DFT results

Task: estimate the HSE06 result for V4Ni (space group C2/m).
Answer: electronic density of states near the Fermi level (within about 0.2 eV) 0.638 states/eV per atom